compound  symmetry  case  theory  result
Ni2AlSi3  C2221  -  DFT-LDA  DOS near EF (about ±0.4 eV) 0.209 states/eV per atom
Zr6PdIn  Pm-3  indium-site lead, 1 in 4  r2SCAN meta-GGA  DOS near EF (about ±0.4 eV) 0.990 states/eV per atom
Ti3Ga2O  P4_132  -  rev-vdW-DF2  DOS near EF (about ±0.4 eV) 0.493 states/eV per atom
ordered RhGe0.75Si0.25  Pm  -  r2SCAN+SOC  DOS near EF (about ±0.4 eV) 0.421 states/eV per atom
TlSe-type In0.5Ga0.5Se  -  gallium-site mercury, 1 in 8  MN12-SX  DOS near EF (about ±0.4 eV) 0.166 states/eV per atom
Sr2Ti2O5  P4/mmm  neutral interstitial carbon, 36-atom cell  HSE06 hybrid DFT  DOS near EF (about ±0.4 eV) 0.129 states/eV per atom
Cu2HgSnS2Te2  Fmm2  -  BEEF-vdW  DOS near EF (about ±0.4 eV) 0.223 states/eV per atom
Mg4CuSe5  Immm  -  HSE06 hybrid DFT  DOS near EF (about ±0.4 eV) 0.183 states/eV per atom
Cr4AgZnSe8  I-4m2  selenium-site bismuth (next to 1 Ag and 3 Cr), 1 in 16  DFT-LDA  DOS near EF (about ±0.4 eV) 0.356 states/eV per atom; spin polarization near EF 46.52 %; M_tot per cell 23.54 μB; largest single-site spin moment (m_max) 3.333 μB
Hf3Nb6Al5Hg  Pmc2_1  far pair  r2SCAN+SOC  DOS near EF (about ±0.4 eV) 0.709 states/eV per atom
Mg2PdBi  P4/mmm  magnesium-site zinc, 1 in 16  vdW-DF-cx  DOS near EF (about ±0.4 eV) 0.346 states/eV per atom
Y2ZrInO  P4/mmm  neutral Zr-on-Y antisite, 30-atom cell  r2SCAN meta-GGA  DOS near EF (about ±0.4 eV) 0.682 states/eV per atom